{"compound": "Pd2NbTi", "space_group": "P4/mmm, tetragonal", "method": "DFT-r2SCAN", "E_f [eV/atom]": -0.42}